formula, space group, method, V/N [Å3/atom]
Pd6B, C2/c, r2SCAN, 14.0